{"compound": "CuTe₂Cl", "system": "isolated sheet", "method": "DFT-PBE", "theoretical band gap [eV]": 0.90}
{"compound": "rhombohedral CuCrNI", "space_group": "R3m, no. 160", "system": "at 1 GPa", "method": "rev-vdW-DF2", "remark": "not the ground state", "theoretical band gap [eV]": 0.00}
{"compound": "tetragonal HfZr₂TiO₈", "space_group": "I4̄, no. 82", "method": "DFT-HSE06", "theoretical band gap [eV]": 5.05}
{"compound": "orthorhombic Ru₂Si", "space_group": "Pnma, no. 62", "system": "on the lattice of Ni2Si", "method": "DFT-PBE", "theoretical band gap [eV]": 0.00}